DFT results

compound	symmetry	case	theory	remark	formation enthalpy [eV]
ScAgGa	#187	neutral Ag-on-Ga antisite, 36-atom cell, from the pure elements	DFT-HSE06	doubtful: it includes the strain energy of another functional's geometry	1.15
MgIn₅Se₈	#119	neutral interstitial N, 28-atom cell, from the pure elements	DFT-r2SCAN	-	2.22
Sc3CoAl3Sn2	P31m	neutral Sn-on-Sc antisite, 27-atom cell, from the pure elements	PET-OMat-S (machine-learned potential)	-	2.24
In₃GaSe₃S	-	neutral Se-on-S antisite in a sheet, 32-atom cell, from the pure elements	DFT-PBEsol	-	0.12
Zr6Al2P	P-62m	neutral Zr interstitial, 27-atom cell, from the pure elements	TM	doubtful: it includes the strain energy of another functional's geometry	2.28
Mg₃Y₃RhCuZn	#143	neutral Y monovacancy, 27-atom cell, from the pure elements	DFT-r2SCAN	-	2.89
Pt₂SSe₃	-	neutral Se monovacancy (site 2 of 6) in a sheet, 36-atom cell, from the pure elements	DFT-HSE06	-	2.03
VPt₁₂Au₃	#123	neutral Pt monovacancy (site 5 of 5), 32-atom cell, from the pure elements	DFT-PBEsol	-	0.73
Ti₃WRu₄	#166	neutral Ru-on-Ti antisite (site 2 of 2), 32-atom cell, from the pure elements	DFT-PBEsol	-	1.78
BaPt₂Ga₂	#129	neutral Ba monovacancy, 30-atom cell, from the pure elements	DFT-PBEsol	-	3.46
BiGaO3	Pmc21	neutral O vacancy (site 3 of 3), 30-atom cell, from the pure elements	DFT-HSE06	-	3.89
YAg₉Bi₂	#12	neutral Ag monovacancy (site 1 of 3), 36-atom cell, from the pure elements	DFT (LDA)	doubtful: it includes the strain energy of another functional's geometry	0.59